Calculations on the reaction Ru(EtCp)2 → Ru(EtCp)* + EtCp* (Ru(EtCp)2 = bis(ethylcyclopentadienyl)ruthenium) on W(110) + (2×1)-O(3-fold hollow) at θ = 1/2 (surface cell area 1.13 nm², p = 10 Pa) with transition-state theory on rev-vdW-DF2//r2SCAN+rVV10 (remark: this method missed its lab check on sticking probabilities; the saddle covers only part of the step; with estimated vibrations) yield a decadic logarithm of the rate coefficient in s⁻¹ for reaction out of the adsorbed state at 250 °C of 0.6.